DFT results

HSE06 on r²SCAN geometries run on glassy InGaZnO₄, O atom (bonded to 2 Ga and 1 Zn; 3.57 Å from the defect) at interstitial H (charge -1; as a hydroxyl; nearest metals Zn at 2.5 Å, Ga at 2.7 Å, Zn at 2.7 Å, In at 2.8 Å and Zn at 2.8 Å) (remark: such values missed their lab check; a learned potential made the glass; metals trap two of the electrons, and in HSE06 such forms are almost never as stable as charge +1; includes a lasting rearrangement of the glass) finished: nuclear quadrupole coupling constant C_Q of ¹⁷O = 4.93 MHz
HSE run on cubic Y2O3 in Ia-3, Si on Y's site next to interstitial H, in its lowest form at each charge (remark: not checked against measurements) finished: algebraically smallest eigenvalue of Pij, the elastic dipole tensor, in the 0 charge state (positive if the crystal expands) = -0.9 eV, intermediate eigenvalue of the elastic dipole tensor in charge state 0 (positive for lattice expansion) = -0.9 eV, maximum eigenvalue of the elastic dipole tensor Pij for q = 0 (positive = expansive) = 6.0 eV
rev-vdW-DF2 run on the reaction cyclo[CH2CH2CHCHCH]* → CpH* + H* on Ir(111) (remark: not checked against measurements) finished: ΔEr (each adsorbed species calculated separately) = -0.51 eV
ωB97M-V/SMD//B3LYP-D4 with no outer waters run on reaction of [Sn(HO₂)₂(OH)₄]²⁻ with H₂O₂ in water to give [Sn(HO₂)₃(OH)₃]²⁻ and H₂O, ligand, in any protonation state: peroxide (remark: not checked against measurements, and ωB97M-V/SMD's mean absolute error on binding constants is 8.1 log units) finished: log10(Keq) at T = 25 °C = 0.3, ΔG°_rxn(25 °C) = -1.6 kJ mol⁻¹
rev-vdW-DF2 run on reaction SiBr* → Br* + Si* on Mo/Si-terminated tetragonal MoSi2(110) (remark: not checked against measurements) finished: ΔEr (each adsorbed species calculated separately) = -0.43 eV
r²SCAN+rVV10 run on initially bare W(110), after adsorbing 3.5 O per nm², reaction 1/2 O2(g) → O(surface), 0.85 nm² cell (remark: this method missed its lab check) finished: integral reaction energy at this coverage, averaged from zero coverage = -4.56 eV, incremental reaction energy, averaged from 1.2 per nm² up to this coverage = -4.59 eV
r²SCAN ΔSCF on r²SCAN+rVV10 geometries run on bare anatase TiO2(101), surface Ti atom (bonded to 6 O, and to F of the adsorbate; 1.5 Å below the adsorbate-free surface's top heavy atom) beside reacted F2 (split into 2 × F (on Ti)), coverage 0.86 per nm² (remark: its lab check passed, but had no case like this; other products may be lower; less sure for a transition metal in a compound) finished: Ti 2p3/2 core-level shift with respect to the substrate line = 0.28 eV, ΔBE_initial(Ti 2p3/2) vs. substrate peak = 0.26 eV, final-state term of ΔEB(Ti 2p3/2) relative to the substrate peak = 0.02 eV
HSE run on regular Si-N bond near the interface of nitrided SiO2 on 4H-SiC(11-20), 0.8 Å into the 4H-SiC from interface 1, total charge 0, reaction: Si-N + H2 → Si-H + H-N (remark: one path at one site in one model; not checked against measurements) finished: initial-state energy relative to the isolated neutral site and gas-phase H₂ = 0.30 eV, transition-state energy relative to the isolated neutral site and gas-phase H₂ = 2.33 eV, EFS − E(site⁰) − E(H₂, gas) = 1.34 eV
HISS run on vacant O site in amorphous In–Ga–Zn oxide (In:Ga:Zn = 10:1:1), 177-atom model no. 1, EF = E_CBM, chemical potential from ½O₂ (remark: a learned potential made the glass; not checked against measurements) finished: formation energy of the most favorable site in the +2 charge state = 2.57 eV, formation energy of the most favorable site in the 0 charge state = 2.92 eV
binary-encounter-Bethe (BEB) theory on Hartree-Fock orbitals with an ωB97M-V threshold run on gaseous Ni(dmap)2, name: bis(1-dimethylamino-2-propoxo)nickel (remark: not checked against measurements; Hartree-Fock's electronic state may differ from DFT's) finished: peak value of the total electron ionisation cross-section Q_ion = 34.6 Å², E(σ_max) for electron-impact ionization = 88 eV
r²SCAN-D4/SMD//B3LYP-D4 run on process Si(OH)₂(NH₂)₂ + H₂O → NH₃ + Si(OH)₃(NH₂) in the aqueous phase, pure water as a continuum only, non-dissociated solutes at 1 mol/L (remark: checked against only a few measurements) finished: Gibbs free energy change for the reaction at 25 °C = -50.4 kJ mol⁻¹
RPBE run on cubic CoSi₂ in No. 225, missing silicon atom (remark: the same calculation in r2SCAN missed its lab check on diffusion in compounds) finished: migration barrier Em = 1.65 eV, activation enthalpy of diffusion, ΔHf + ΔHm, at stoichiometry and 300 °C = 3.69 eV
HSE run on low quartz (O₂Si), chromium substituting for silicon, charge-state-specific ground-state geometry (remark: the supercell may bias an open shell's anisotropy; not checked against measurements) finished: algebraically smallest eigenvalue of Pij, the elastic dipole tensor, in the 0 charge state (positive if the crystal expands) = 0.0 eV, intermediate eigenvalue of the elastic dipole tensor in charge state 0 (positive for lattice expansion) = 1.0 eV, maximum eigenvalue of the elastic dipole tensor Pij for q = 0 (positive = expansive) = 2.6 eV
r²SCAN+rVV10//rev-vdW-DF2 run on conversion of Ta(CH₃CH(CH₂)CH₃)(CH₃)₃Cl to Ta(CH₃C(CH₂)CH₃)(CH₃)₃Cl + H (all species adsorbed) on the Al termination of Al₃Ta(110) (remark: this method puts whole depositions too far uphill) finished: ΔEr (each adsorbed species calculated separately) = 0.83 eV
r²SCAN on r²SCAN+rVV10 geometries run on Si₂₂C₂₂O₃₃H₆₆ model of organosilicate glass (SiCOH) with a methyl-to-silicon ratio of 1, one HF molecule, diffusion bottleneck in a single cell, its center 1.32 Å from the closest atom of the guest-free glass, closest contact d(H–O) = 1.54 Å (remark: not checked against measurements; the glass is a bond-switching model; a lower path may be missing) finished: energy barrier for permeation from the gas phase to the highest saddle point on the most favourable path through the glass = -0.05 eV, migration barrier from the lowest-energy site to the highest saddle point on the most favorable path through the glass = 0.39 eV
scalar-relativistic LDA run on isolated neutral Y–Lu atom pair, pair energy minus the sum of the isolated-atom energies, lowest state found (remark: not checked against measurements) finished: interaction energy at a separation of 0.35 Å = 9354.2 eV, interaction energy at a separation of 0.4 Å = 6398.2 eV, interaction energy at a separation of 0.45 Å = 4507.8 eV, interaction energy at a separation of 0.5 Å = 3216.2 eV, interaction energy at a separation of 0.6 Å = 1673.3 eV, interaction energy at a separation of 0.7 Å = 940.0 eV
rev-vdW-DF2 run on the reaction HI* → H* + I* on Al-terminated θ-CuAl2(001) precovered with 13.7 O per nm², 1.46 nm² cell (remark: not checked against measurements; the surface itself rearranges; the layer rearranges into a lower form than its reference; an adsorbed state may be short-lived; the layer has a lower arrangement that the search missed; may include a further rebuilding of the surface) finished: ΔEr (each adsorbed species calculated separately) = -2.49 eV
LAK on r²SCAN geometries run on non-crystalline In–Ga–Zn oxide with [In]:[Ga]:[Zn] = 2:1:1, In atom (with a share of the trapped electrons; neighbours O at 2.05, 2.12 and 2.16 Å; nearest metal Ga at 2.69 Å; 1.92 Å from the defect) at an O vacancy (charge 0; the missing O was bonded to 1 In, 1 Ga and 1 Zn; nearest metals Ga at 1.5 Å, In at 1.9 Å, Zn at 2.5 Å, Ga at 3.4 Å and Zn at 3.5 Å) (remark: such values missed their lab check, which had only other elements; a learned potential made the glass; the sign means little, as η is near 1) finished: ¹¹⁵In quadrupolar coupling constant C_Q = -191 MHz, quadrupolar asymmetry = 0.95
GGA-PBEsol run on wurtzite AlN with B on 16.7% of the cation sites, with the dopants confined to every second basal plane, stress-free, Al40B8N48 cell, lowest unconstrained path found for polarization reversal in 48 formula units (remark: not checked against measurements) finished: polarisation switching barrier = 82.9 meV per formula unit
ωB97M-V//ωB97X-D3(BJ) run on gas-phase dissociative ionization e⁻ + Mg(NEt2)(OH) → Mg(NEt2)⁺ (rearranged) + OH + 2 e⁻ (remark: not checked against measurements) finished: 0 K thermochemical limit for the reaction = 11.24 eV
r²SCAN run on N segregated to the Rh(111)/Ru(0001) coherent interface, 0.75 nm² of interface per solute atom, supercell with 1:1 surface cells, rotation angle 0°, in-plane strains in Ru of -0.6% and -0.6% (remark: not checked against measurements; an idealized interface, with no sites tried inside the Ru) finished: min E_seg vs. interstitial solute in bulk Rh (E_seg < 0: segregation favored) = -0.14 eV
r²SCAN+rVV10 run on vacuum-separated Hf₀.₅Zr₀.₅O₂ (010) slab containing 6 cation planes and constructed from the non-centrosymmetric orthorhombic structure (space group Pca2_1), polar axis c, Hf and Zr in alternate planes, with 1 × (3 O replaced by 2 N) on each face per 27 Å² cell (remark: not checked against measurements) finished: bond length averaged over cation layer 1 counting inward from the surface with the higher vacuum level E_vac = 2.077 Å, bond length averaged over cation layer 2 counting inward from the surface with the higher vacuum level E_vac = 2.122 Å, bond length averaged over cation layer 3 counting inward from the surface with the higher vacuum level E_vac = 2.141 Å, bond length averaged over cation layer 4 counting inward from the surface with the higher vacuum level E_vac = 2.141 Å, bond length averaged over cation layer 5 counting inward from the surface with the higher vacuum level E_vac = 2.156 Å, bond length averaged over cation layer 6 counting inward from the surface with the higher vacuum level E_vac = 2.043 Å
PBEsol on r²SCAN+rVV10 geometries run on free-standing fluorite-type CeO₂ (Fm-3m) nanosheet with (100) faces and 6 cation layers, 29 Å² surface cell, 1 NH₃ added to each of the top and bottom faces (remark: not checked against measurements; sensitive to the arrangement of H) finished: magnitude of the vacuum-level offset between the two faces = 0.00 eV
r²SCAN ΔSCF on r²SCAN+rVV10 geometries run on bare Mo(110), F atom (bonded to Si, and to Mo of the surface; one of 3 alike) of intact adsorbed SiF4, coverage 0.89 per nm² (remark: its lab check passed, but had no case like this; at best metastable, as a reacted form is lower) finished: F 1s core-level binding energy relative to EF (calibrated against one experimental peak) = 685.20 eV